Computed values

An In atom (neighbours O at 1.97, 2.03, 2.08 and 2.22 Å; nearest metal Zn at 2.90 Å; 2.39 Å from the defect) at an O vacancy holding two H (charge +1; as two H on metals; the missing O was bonded to 2 In and 1 Ga; nearest metals Ga at 1.7 Å, In at 2.0 Å, In at 2.4 Å, Ga at 3.3 Å and Zn at 3.9 Å) in underdense amorphous InGaZnO₄ of density 4.75 g/cm³ was studied in HSE06 on r2SCAN geometries (remark: a learned potential made the glass; the structure isn't a minimum in HSE06; this method's Ga and In couplings were 30 to 70% too small in two measured radicals; the isotropic part lacks core polarization; this form is never the stable one in HSE06), where its isotropic ¹¹⁵In hyperfine coupling equals -40.8 MHz, its principal ¹¹⁵In hyperfine value (smallest in size) equals -39.3 MHz, its principal ¹¹⁵In hyperfine value (middle in size) equals -40.1 MHz and its principal ¹¹⁵In hyperfine value (largest in size) equals -43.1 MHz.

Within LAK on r2SCAN geometries, an In atom (neighbours O at 2.03, 2.08, 2.09 and 2.11 Å; nearest metal Zn at 2.98 Å; 2.65 Å from the defect) at interstitial H (charge 0; as H on metal; nearest metals Zn at 1.7 Å, Zn at 1.9 Å, In at 2.1 Å, In at 2.7 Å and Zn at 3.1 Å) in amorphous In-Zn oxide (In:Zn = 1:3) (remark: a learned potential made the glass; the structure isn't a minimum in HSE06; the isotropic part lacks core polarization; this form is never the stable one in HSE06) is found to have an isotropic ¹¹⁵In hyperfine coupling of -58.8 MHz, a principal ¹¹⁵In hyperfine value (smallest in size) of -57.2 MHz, a principal ¹¹⁵In hyperfine value (middle in size) of -58.7 MHz and a principal ¹¹⁵In hyperfine value (largest in size) of -60.4 MHz.

An In atom (neighbours O at 2.12, 2.19, 2.26 and 2.39 Å; H at 2.16 Å; nearest metal Ga at 2.95 Å; 2.16 Å from the defect) with the most spin in its sphere at an O vacancy holding one H (charge 0; as H on metal; the missing O was bonded to 1 In, 1 Ga and 1 Zn; nearest metals Zn at 1.9 Å, In at 2.2 Å, Ga at 2.9 Å, Zn at 3.3 Å and Zn at 3.7 Å) in amorphous In-Ga-Zn oxide (In:Ga:Zn = 1:3:2) was studied in HSE06 on r2SCAN geometries (remark: not checked against measurements; a learned potential made the glass; this method's Ga and In couplings were 30 to 70% too small in two measured radicals; the isotropic part lacks core polarization; this form is never the stable one in HSE06), where its isotropic ¹¹⁵In hyperfine coupling equals 2916 MHz, its principal ¹¹⁵In hyperfine value (smallest in size) equals 2834 MHz, its principal ¹¹⁵In hyperfine value (middle in size) equals 2835 MHz and its principal ¹¹⁵In hyperfine value (largest in size) equals 3079 MHz.

Within HSE06 on r2SCAN geometries, an In atom (neighbours O at 2.01, 2.07, 2.08 and 2.13 Å; nearest metal In at 3.19 Å; 2.87 Å from the defect) at an O vacancy (charge +1; the missing O was bonded to 3 In and 1 Zn; nearest metals In at 1.7 Å, Zn at 2.4 Å, In at 2.7 Å, In at 2.9 Å and In at 2.9 Å) in amorphous In-Zn-O with In:Zn = 5:1 (remark: not checked against measurements; a learned potential made the glass; it may ionize in a larger cell; this method's Ga and In couplings were 30 to 70% too small in two measured radicals; the isotropic part lacks core polarization; this form is never the stable one in HSE06) is found to have an isotropic ¹¹⁵In hyperfine coupling of 183 MHz, a principal ¹¹⁵In hyperfine value (smallest in size) of 181 MHz, a principal ¹¹⁵In hyperfine value (middle in size) of 182 MHz and a principal ¹¹⁵In hyperfine value (largest in size) of 185 MHz.

An In atom (neighbours O at 2.10, 2.14, 2.18, 2.19 and 2.28 Å; nearest metal Ga at 2.97 Å; 5.08 Å from the defect) at an O vacancy (charge +1; the missing O was bonded to 1 In and 2 Ga; nearest metals In at 1.6 Å, Ga at 2.6 Å, Ga at 3.1 Å, Zn at 3.3 Å and Ga at 3.4 Å) in a-In–Ga–Zn–O with cation ratio In:Ga:Zn = 1:4:1 was studied in r2SCAN (remark: not checked against measurements; a learned potential made the glass; this method's Ga and In couplings were 30 to 70% too small in two measured radicals; the isotropic part lacks core polarization; this form is never the stable one in HSE06), where its isotropic ¹¹⁵In hyperfine coupling equals 64.5 MHz, its principal ¹¹⁵In hyperfine value (smallest in size) equals 64.1 MHz, its principal ¹¹⁵In hyperfine value (middle in size) equals 64.4 MHz and its principal ¹¹⁵In hyperfine value (largest in size) equals 65.0 MHz.

Within r2SCAN, an In atom (neighbours O at 2.06, 2.12, 2.17, 2.19, 2.30 and 2.45 Å; nearest metal In at 3.16 Å; 5.32 Å from the defect) at an O vacancy (charge +1; the missing O was bonded to 2 In and 1 Ga; nearest metals In at 2.0 Å, Ga at 3.1 Å, In at 3.1 Å, Ga at 3.2 Å and Ga at 3.2 Å) in amorphous In-Ga-O with In:Ga = 1:1 (remark: not checked against measurements; a learned potential made the glass; this method's Ga and In couplings were 30 to 70% too small in two measured radicals; the isotropic part lacks core polarization; this form is never the stable one in HSE06) is found to have an isotropic ¹¹⁵In hyperfine coupling of 58.1 MHz, a principal ¹¹⁵In hyperfine value (smallest in size) of 57.4 MHz, a principal ¹¹⁵In hyperfine value (middle in size) of 57.8 MHz and a principal ¹¹⁵In hyperfine value (largest in size) of 59.1 MHz.

An In atom (neighbours O at 2.12, 2.18, 2.21 and 2.21 Å; H at 1.80 Å; nearest metal In at 3.26 Å; 1.8 Å from the defect) at an O vacancy holding one H (charge 0; as H on metal; the missing O was bonded to 3 In; nearest metals In at 2.1 Å, In at 2.5 Å, In at 2.5 Å, In at 3.3 Å and In at 3.6 Å) in amorphous In2O3 was studied in r2SCAN (remark: not checked against measurements; a learned potential made the glass; it may ionize in a larger cell; this method's Ga and In couplings were 30 to 70% too small in two measured radicals; the isotropic part lacks core polarization; this form is never the stable one in HSE06), where its isotropic ¹¹⁵In hyperfine coupling equals 416 MHz, its principal ¹¹⁵In hyperfine value (smallest in size) equals 399 MHz, its principal ¹¹⁵In hyperfine value (middle in size) equals 400 MHz and its principal ¹¹⁵In hyperfine value (largest in size) equals 449 MHz.

Within r2SCAN, an In atom (neighbours O at 2.02, 2.10, 2.10 and 2.16 Å; nearest metal In at 3.34 Å; 4.11 Å from the defect) at an O vacancy (charge +1; the missing O was bonded to 3 In and 1 Ga; nearest metals In at 1.6 Å, Ga at 2.0 Å, In at 2.5 Å, In at 2.7 Å and Zn at 3.3 Å) in a-In–Ga–Zn–O with cation ratio In:Ga:Zn = 3:2:1 (remark: not checked against measurements; a learned potential made the glass; it may ionize in a larger cell; this method's Ga and In couplings were 30 to 70% too small in two measured radicals; the isotropic part lacks core polarization; this form is never the stable one in HSE06) is found to have an isotropic ¹¹⁵In hyperfine coupling of 494 MHz, a principal ¹¹⁵In hyperfine value (smallest in size) of 491 MHz, a principal ¹¹⁵In hyperfine value (middle in size) of 492 MHz and a principal ¹¹⁵In hyperfine value (largest in size) of 499 MHz.

An In atom (neighbours O at 2.12, 2.14, 2.19, 2.21, 2.23 and 2.24 Å; nearest metal Zn at 2.91 Å; 3.86 Å from the defect) at interstitial H (charge 0; as H on metal; nearest metals Zn at 1.7 Å, In at 2.2 Å, Zn at 2.6 Å, Ga at 3.0 Å and Ga at 3.2 Å) in a-In–Ga–Zn–O with cation ratio In:Ga:Zn = 5:1:3 was studied in LAK on r2SCAN geometries (remark: a learned potential made the glass; the structure isn't a minimum in HSE06; the isotropic part lacks core polarization; this form is never the stable one in HSE06), where its isotropic ¹¹⁵In hyperfine coupling equals -34.2 MHz, its principal ¹¹⁵In hyperfine value (smallest in size) equals -33.4 MHz, its principal ¹¹⁵In hyperfine value (middle in size) equals -33.9 MHz and its principal ¹¹⁵In hyperfine value (largest in size) equals -35.2 MHz.

An In atom (neighbours O at 2.07, 2.13, 2.17, 2.26, 2.34 and 2.35 Å; nearest metal Ga at 2.96 Å; 4.66 Å from the defect) at an O vacancy (charge +1; the missing O was bonded to 4 Zn; nearest metals Zn at 1.8 Å, Zn at 1.9 Å, Zn at 2.0 Å, Zn at 3.0 Å and Zn at 3.3 Å) in amorphous In-Ga-Zn oxide (In:Ga:Zn = 1:1:4) was studied in r2SCAN (remark: not checked against measurements; a learned potential made the glass; it may ionize in a larger cell; this method's Ga and In couplings were 30 to 70% too small in two measured radicals; the isotropic part lacks core polarization; this form is never the stable one in HSE06), where its isotropic ¹¹⁵In hyperfine coupling equals 152 MHz, its principal ¹¹⁵In hyperfine value (smallest in size) equals 151 MHz, its principal ¹¹⁵In hyperfine value (middle in size) equals 151 MHz and its principal ¹¹⁵In hyperfine value (largest in size) equals 154 MHz.

An In atom (neighbours O at 2.07, 2.08, 2.11 and 2.12 Å; nearest metal Zn at 2.91 Å; 4.34 Å from the defect) at an O vacancy holding one H (charge 0; as H on metal; the missing O was bonded to 1 In, 1 Ga and 2 Zn; nearest metals In at 2.0 Å, In at 2.0 Å, Zn at 2.1 Å, Ga at 2.6 Å and Zn at 3.3 Å) in a-In–Ga–Zn–O with cation ratio In:Ga:Zn = 1:1:2 was studied in HSE06 on r2SCAN geometries (remark: not checked against measurements; a learned potential made the glass; it may ionize in a larger cell; this method's Ga and In couplings were 30 to 70% too small in two measured radicals; the isotropic part lacks core polarization; this form is never the stable one in HSE06), where its isotropic ¹¹⁵In hyperfine coupling equals 147 MHz, its principal ¹¹⁵In hyperfine value (smallest in size) equals 145 MHz, its principal ¹¹⁵In hyperfine value (middle in size) equals 146 MHz and its principal ¹¹⁵In hyperfine value (largest in size) equals 150 MHz.

Within HSE06 on r2SCAN geometries, an In atom (neighbours O at 2.06, 2.10, 2.15, 2.23 and 2.33 Å; nearest metal In at 2.96 Å; 2.34 Å from the defect) at an O vacancy (charge +1; the missing O was bonded to 2 In and 1 Ga; nearest metals Ga at 2.0 Å, In at 2.3 Å, In at 2.7 Å, Zn at 3.6 Å and Ga at 3.8 Å) in amorphous In-Ga-Zn oxide (In:Ga:Zn = 10:1:1) (remark: not checked against measurements; a learned potential made the glass; this method's Ga and In couplings were 30 to 70% too small in two measured radicals; the isotropic part lacks core polarization; this form is never the stable one in HSE06) is found to have an isotropic ¹¹⁵In hyperfine coupling of 461 MHz, a principal ¹¹⁵In hyperfine value (smallest in size) of 436 MHz, a principal ¹¹⁵In hyperfine value (middle in size) of 437 MHz and a principal ¹¹⁵In hyperfine value (largest in size) of 512 MHz.

Within r2SCAN, an In atom (neighbours O at 2.04, 2.06, 2.20, 2.25, 2.43 and 2.45 Å; nearest metal Zn at 2.94 Å; 5.48 Å from the defect) at an O vacancy holding one H (charge 0; as H on metal; the missing O was bonded to 3 In and 1 Ga; nearest metals In at 1.8 Å, In at 1.9 Å, In at 2.5 Å, In at 3.3 Å and In at 3.4 Å) in a-In–Ga–Zn–O with cation ratio In:Ga:Zn = 4:1:1 (remark: not checked against measurements; a learned potential made the glass; it may ionize in a larger cell; this method's Ga and In couplings were 30 to 70% too small in two measured radicals; the isotropic part lacks core polarization; this form is never the stable one in HSE06) is found to have an isotropic ¹¹⁵In hyperfine coupling of 58.5 MHz, a principal ¹¹⁵In hyperfine value (smallest in size) of 56.7 MHz, a principal ¹¹⁵In hyperfine value (middle in size) of 57.1 MHz and a principal ¹¹⁵In hyperfine value (largest in size) of 61.7 MHz.

Within LAK on r2SCAN geometries, an In atom (neighbours O at 2.13, 2.17, 2.17, 2.21, 2.21 and 2.24 Å; nearest metal Zn at 3.13 Å; 4.57 Å from the defect) at interstitial H (charge 0; as H on metal; nearest metals Zn at 1.7 Å, In at 2.3 Å, Zn at 2.4 Å, Zn at 2.6 Å and In at 3.2 Å) in amorphous In-Zn-O with In:Zn = 2:1 (remark: a learned potential made the glass; the structure isn't a minimum in HSE06; the isotropic part lacks core polarization; this form is never the stable one in HSE06) is found to have an isotropic ¹¹⁵In hyperfine coupling of -29.0 MHz, a principal ¹¹⁵In hyperfine value (smallest in size) of -21.2 MHz, a principal ¹¹⁵In hyperfine value (middle in size) of -32.4 MHz and a principal ¹¹⁵In hyperfine value (largest in size) of -33.3 MHz.

An In atom (neighbours O at 2.10, 2.13, 2.15 and 2.17 Å; nearest metal Zn at 3.01 Å; 2.05 Å from the defect) with the most spin in its sphere at an O vacancy (charge +1; the missing O was bonded to 1 In and 3 Zn; nearest metals Zn at 1.8 Å, In at 2.0 Å, Zn at 2.5 Å, Zn at 2.8 Å and Zn at 3.7 Å) in a-In–Ga–Zn–O with cation ratio In:Ga:Zn = 5:1:6 was studied in HSE06 on r2SCAN geometries (remark: not checked against measurements; a learned potential made the glass; it may ionize in a larger cell; this method's Ga and In couplings were 30 to 70% too small in two measured radicals; the isotropic part lacks core polarization; this form is never the stable one in HSE06), where its isotropic ¹¹⁵In hyperfine coupling equals 2934 MHz, its principal ¹¹⁵In hyperfine value (smallest in size) equals 2851 MHz, its principal ¹¹⁵In hyperfine value (middle in size) equals 2858 MHz and its principal ¹¹⁵In hyperfine value (largest in size) equals 3092 MHz.

Within LAK on r2SCAN geometries, an In atom (neighbours O at 2.07, 2.08, 2.11, 2.16 and 2.16 Å; nearest metal Zn at 3.03 Å; 4.54 Å from the defect) at interstitial H (charge 0; as H on metal; nearest metals Zn at 1.7 Å, Zn at 1.8 Å, Zn at 2.9 Å, In at 3.1 Å and Zn at 3.2 Å) in amorphous In-Zn oxide (In:Zn = 1:2) (remark: a learned potential made the glass; the isotropic part lacks core polarization; this form is never the stable one in HSE06) is found to have an isotropic ¹¹⁵In hyperfine coupling of -39.3 MHz, a principal ¹¹⁵In hyperfine value (smallest in size) of -36.6 MHz, a principal ¹¹⁵In hyperfine value (middle in size) of -39.4 MHz and a principal ¹¹⁵In hyperfine value (largest in size) of -41.8 MHz.

An In atom (neighbours O at 2.08, 2.10, 2.11, 2.16, 2.29 and 2.58 Å; nearest metal Zn at 2.92 Å; 4.84 Å from the defect) at an O vacancy (charge +1; the missing O was bonded to 3 In; nearest metals In at 1.9 Å, In at 2.1 Å, In at 2.7 Å, Zn at 3.2 Å and In at 3.6 Å) in amorphous In-Ga-Zn oxide (In:Ga:Zn = 3:1:1) was studied in r2SCAN (remark: not checked against measurements; a learned potential made the glass; this method's Ga and In couplings were 30 to 70% too small in two measured radicals; the isotropic part lacks core polarization; this form is never the stable one in HSE06), where its isotropic ¹¹⁵In hyperfine coupling equals 31.9 MHz, its principal ¹¹⁵In hyperfine value (smallest in size) equals 29.9 MHz, its principal ¹¹⁵In hyperfine value (middle in size) equals 30.1 MHz and its principal ¹¹⁵In hyperfine value (largest in size) equals 35.5 MHz.

Within r2SCAN, an In atom (neighbours O at 1.99, 2.07, 2.13 and 2.27 Å; nearest metal Ga at 3.00 Å; 2.29 Å from the defect) at an O vacancy (charge +1; the missing O was bonded to 4 In; nearest metals In at 2.2 Å, In at 2.3 Å, In at 2.3 Å, Ga at 3.3 Å and Ga at 3.6 Å) in amorphous In-Ga-O with In:Ga = 1:2 (remark: not checked against measurements; a learned potential made the glass; it may ionize in a larger cell; this method's Ga and In couplings were 30 to 70% too small in two measured radicals; the isotropic part lacks core polarization; this form is never the stable one in HSE06) is found to have an isotropic ¹¹⁵In hyperfine coupling of 1249 MHz, a principal ¹¹⁵In hyperfine value (smallest in size) of 1218 MHz, a principal ¹¹⁵In hyperfine value (middle in size) of 1224 MHz and a principal ¹¹⁵In hyperfine value (largest in size) of 1306 MHz.

An In atom (neighbours O at 2.08, 2.10, 2.14, 2.19 and 2.20 Å; nearest metal In at 3.13 Å; 2.27 Å from the defect) at an O vacancy (charge +1; the missing O was bonded to 2 In and 1 Zn; nearest metals In at 2.1 Å, In at 2.3 Å, Zn at 2.3 Å, In at 3.0 Å and In at 3.2 Å) in amorphous In-Ga-Zn oxide (In:Ga:Zn = 2:1:3) was studied in r2SCAN (remark: not checked against measurements; a learned potential made the glass; this method's Ga and In couplings were 30 to 70% too small in two measured radicals; the isotropic part lacks core polarization; this form is never the stable one in HSE06), where its isotropic ¹¹⁵In hyperfine coupling equals 62.5 MHz, its principal ¹¹⁵In hyperfine value (smallest in size) equals 54.2 MHz, its principal ¹¹⁵In hyperfine value (middle in size) equals 55.8 MHz and its principal ¹¹⁵In hyperfine value (largest in size) equals 77.5 MHz.

Within r2SCAN, an In atom (neighbours O at 2.10, 2.14, 2.14, 2.19, 2.24 and 2.47 Å; nearest metal Zn at 3.01 Å; 4.21 Å from the defect) at an O vacancy (charge +1; the missing O was bonded to 1 In, 1 Ga and 1 Zn; nearest metals In at 1.9 Å, Zn at 2.3 Å, Ga at 2.6 Å, In at 3.0 Å and In at 3.2 Å) in amorphous In-Ga-Zn oxide (In:Ga:Zn = 2:3:1) (remark: not checked against measurements; a learned potential made the glass; this method's Ga and In couplings were 30 to 70% too small in two measured radicals; the isotropic part lacks core polarization; this form is never the stable one in HSE06) is found to have an isotropic ¹¹⁵In hyperfine coupling of 81.0 MHz, a principal ¹¹⁵In hyperfine value (smallest in size) of 80.4 MHz, a principal ¹¹⁵In hyperfine value (middle in size) of 80.6 MHz and a principal ¹¹⁵In hyperfine value (largest in size) of 82.0 MHz.

An In atom (neighbours O at 2.05, 2.09, 2.12, 2.32, 2.38 and 2.48 Å; nearest metal Zn at 3.13 Å; 4.02 Å from the defect) at an O vacancy (charge +1; the missing O was bonded to 1 In, 1 Ga and 2 Zn; nearest metals Ga at 1.8 Å, In at 2.0 Å, Zn at 2.6 Å, Zn at 2.8 Å and Zn at 2.9 Å) in amorphous In-Ga-Zn oxide (In:Ga:Zn = 3:1:2) was studied in HSE06 on r2SCAN geometries (remark: not checked against measurements; a learned potential made the glass; the structure isn't a minimum in HSE06; this method's Ga and In couplings were 30 to 70% too small in two measured radicals; the isotropic part lacks core polarization; this form is never the stable one in HSE06), where its isotropic ¹¹⁵In hyperfine coupling equals 77.2 MHz, its principal ¹¹⁵In hyperfine value (smallest in size) equals 71.9 MHz, its principal ¹¹⁵In hyperfine value (middle in size) equals 73.1 MHz and its principal ¹¹⁵In hyperfine value (largest in size) equals 86.5 MHz.

Within HSE06 on r2SCAN geometries, an In atom (neighbours O at 2.10, 2.11, 2.11, 2.14 and 2.28 Å; nearest metal Zn at 3.11 Å; 4.27 Å from the defect) at interstitial H (charge 0; as H on metal; nearest metals Zn at 1.7 Å, In at 2.0 Å, Zn at 3.1 Å, In at 3.2 Å and Ga at 3.3 Å) in amorphous In-Ga-Zn oxide (In:Ga:Zn = 2:1:2) (remark: a learned potential made the glass; the structure isn't a minimum in HSE06; this method's Ga and In couplings were 30 to 70% too small in two measured radicals; the isotropic part lacks core polarization; this form is never the stable one in HSE06) is found to have an isotropic ¹¹⁵In hyperfine coupling of -99.0 MHz, a principal ¹¹⁵In hyperfine value (smallest in size) of -96.0 MHz, a principal ¹¹⁵In hyperfine value (middle in size) of -100 MHz and a principal ¹¹⁵In hyperfine value (largest in size) of -101 MHz.

Within r2SCAN, an In atom (neighbours O at 2.16, 2.16, 2.20, 2.23, 2.27 and 2.27 Å; nearest metal In at 3.12 Å; 5.22 Å from the defect) at an O vacancy (charge +1; the missing O was bonded to 4 In; nearest metals In at 2.1 Å, In at 2.1 Å, In at 2.4 Å, In at 2.4 Å and Ga at 3.8 Å) in amorphous In-Ga-O with In:Ga = 2:1 (remark: not checked against measurements; a learned potential made the glass; it may ionize in a larger cell; this method's Ga and In couplings were 30 to 70% too small in two measured radicals; the isotropic part lacks core polarization) is found to have an isotropic ¹¹⁵In hyperfine coupling of 64.9 MHz, a principal ¹¹⁵In hyperfine value (smallest in size) of 63.5 MHz, a principal ¹¹⁵In hyperfine value (middle in size) of 63.8 MHz and a principal ¹¹⁵In hyperfine value (largest in size) of 67.4 MHz.

An In atom (neighbours O at 2.12, 2.13, 2.20 and 2.21 Å; nearest metal Zn at 3.02 Å; 1.86 Å from the defect) with the most spin in its sphere at an O vacancy (charge +1; the missing O was bonded to 2 In and 1 Zn; nearest metals In at 1.9 Å, In at 2.0 Å, Zn at 2.1 Å, Zn at 3.4 Å and Zn at 3.4 Å) in amorphous In-Zn-O with In:Zn = 1:1 was studied in HSE06 on r2SCAN geometries (remark: not checked against measurements; a learned potential made the glass; it may ionize in a larger cell; this method's Ga and In couplings were 30 to 70% too small in two measured radicals; the isotropic part lacks core polarization; this form is never the stable one in HSE06), where its isotropic ¹¹⁵In hyperfine coupling equals 3217 MHz, its principal ¹¹⁵In hyperfine value (smallest in size) equals 3141 MHz, its principal ¹¹⁵In hyperfine value (middle in size) equals 3143 MHz and its principal ¹¹⁵In hyperfine value (largest in size) equals 3365 MHz.